DFT results

Y5Pt2 (C2/c)
functional: r²SCAN
N_4d(EF) of Y in states/(eV·Y atom): 1.16
N_5d(EF) of Pt in states/(eV·Pt atom): 0.14

Ba4O12TiZr3 (P4/mmm)
functional: r²SCAN
ratio of bulk to shear moduli (K/G): 1.60
longitudinal sound velocity: 7.04 km s⁻¹
sound velocity vT (shear mode): 4.11 km s⁻¹
Debye sound velocity vD: 4.56 km s⁻¹
Debye characteristic temperature: 559 K
κL,min: 1.4 W/m-K

Ga5SiSr5 (P-6m2)
functional: r²SCAN
real part of the relative permittivity at 633 nm: 0.68
optical dielectric constant (imaginary part, 633 nm): 22

CoSc3Zr (C2/m)
functional: r²SCAN
N_3d(EF) of Sc in states/(eV·Sc atom): 0.78
N_4d(EF) of Zr in states/(eV·Zr atom): 1.41
N_3d(EF) of Co in states/(eV·Co atom): 0.22

TaNb14Rh (Cmmm)
functional: r²SCAN
product of resistivity and electron mean free path along the least favourable axis: 9.45 ×10⁻¹⁶ Ω m²

HfNbPtTi (P4mm)
functional: r²SCAN
remark: metallic, and in good metals electrons carry most of the heat
ratio of bulk to shear moduli (K/G): 2.98
longitudinal sound velocity: 4.45 km s⁻¹
sound velocity vT (shear mode): 2.14 km s⁻¹
Debye sound velocity vD: 2.41 km s⁻¹
Debye characteristic temperature: 276 K
κL,min: 0.72 W/m-K

Ga2S6Sr3 (C2/c)
functional: r2SCAN + spin-orbit coupling
r2SCAN band gap with spin-orbit coupling: 3.33 eV

Ge3PrRh (I4mm)
functional: r²SCAN
remark: metallic, and in good metals electrons carry most of the heat
electronic thermal conductivity from the Wiedemann–Franz law at room temperature: 27 W/m-K
ratio of bulk to shear moduli (K/G): 2.21
longitudinal sound velocity: 4.69 km s⁻¹
sound velocity vT (shear mode): 2.49 km s⁻¹
Debye sound velocity vD: 2.78 km s⁻¹
Debye characteristic temperature: 307 K
κL,min: 0.74 W/m-K

Ni3Si (Pmmn)
functional: r²SCAN
N_3d(EF) of Ni in states/(eV·Ni atom): 0.55
N_3p(EF) of Si in states/(eV·Si atom): 0.22

Li2(UO2)3(P2O7)2 (P-1)
functional: r²SCAN
electric field gradient (EFG) Vzz at lithium nuclei: 0.063 ×10²¹ V/m²
asymmetry parameter η of the Li EFG tensor: 0.65
magnitude of e²qQ/h at the Li site: 0.061 MHz
highest Li NQR frequency: 0.033 MHz

C6H13FO5 (P21)
functional: r2SCAN+rVV10
average volume of carbon atoms by Bader partitioning: 6.4 Å3
average volume of hydrogen atoms by Bader partitioning: 4.4 Å3
average volume of oxygen atoms by Bader partitioning: 15.1 Å3
average volume of fluorine atoms by Bader partitioning: 15.1 Å3

Co4Ge6Sr (I-42m)
functional: r²SCAN
average Bader charge of Sr: 1.30 e
average Bader charge of Co: -0.27 e
average Bader charge of Ge: -0.04 e